First-principles data

## titanium(IV) telluride (R-3m)
r²SCAN results
energy below which phonons contribute half of the electrical resistivity at 77 K: 14 meV

## molybdenum monophosphide (Pnma)
r²SCAN results
energy below which phonons contribute half of the electrical resistivity at 77 K: 19 meV

## Hf₂Ge (I4/mcm)
r²SCAN results
energy below which phonons contribute half of the electrical resistivity at 77 K: 13 meV

## NiSbSe (P2₁3)
r²SCAN results
energy below which phonons contribute half of the electrical resistivity at 77 K: 14 meV

## LuCoC₂ (Amm2)
r²SCAN results
energy below which phonons contribute half of the electrical resistivity at 77 K: 15 meV

## ErPdIn (P-62m)
r²SCAN results
energy below which phonons contribute half of the electrical resistivity at 77 K: 9.2 meV

## Hf₂Pd (I4/mmm)
PBEsol with spin–orbit coupling results
energy below which phonons contribute half of the electrical resistivity at 77 K: 11 meV

## Ti₂Rh₆B (Fm-3m)
r²SCAN results
energy below which phonons contribute half of the electrical resistivity at 77 K: 18 meV